r2SCAN gives Li4LaNbN4 (space group P2/m, no. 10) a mean electron mass of 0.52 m_e.
PET-MAD-S 1.6 (machine-learned potential) predicts that RbCu4Te3 (space group P4/mmm) has a lowest optical phonon at the zone centre (negative if imaginary) of -28.89 cm⁻¹.
PBE+D3(BJ) gives ordered Ge0.25Si0.75O2 (space group P3, no. 143) (-0.8% uniaxial strain along [0001]) a mean electron mass of 0.62 m_e.
PBEsol predicts that Fe5SnN6 (space group C2/m) has a density of 7.422 g/cm³, a mean distance to the nearest neighbour of 2.007 Å, a lattice constant a of 5.138 Å, a lattice constant b of 8.770 Å, a lattice constant c of 5.045 Å and a β of the conventional cell of 108.4 °.
PBE+D3(BJ) gives strontium iodide (space group Fm-3m, no. 225) (+3% biaxial strain in the (001) plane, other dimensions held) (remark: doubtful) a mean electron mass of 0.54 m_e.
PET-OMAD-S (machine-learned potential) predicts that BaHg2As2 (space group I4/mmm, no. 139) has an elastic constant C11 of 59.28 GPa, an elastic constant C12 of 35.22 GPa, an elastic constant C13 of 44.24 GPa, an elastic constant C33 of 85.53 GPa and an elastic constant C44 of -1.09 GPa.
PET-MAD-S 1.6+D3(BJ) (machine-learned potential) gives TiSnSe4 (space group P3m1, no. 156) (+1.5% uniaxial strain along [0001]) a volume of 24.6 Å³/atom.
r2SCAN+D3(BJ) predicts that Mg3H4O5 (space group P-3m1, no. 164) (-1% uniaxial strain along [1-100]) has a lattice constant a of 3.042 Å, a lattice constant c of 11.84 Å, a density of 2.729 g/cm³, a mean distance to the nearest neighbour of 1.329 Å, a shortest distance from Mg to its first shell of neighbours of 2.047 Å and a longest distance from Mg to its first shell of neighbours of 2.141 Å.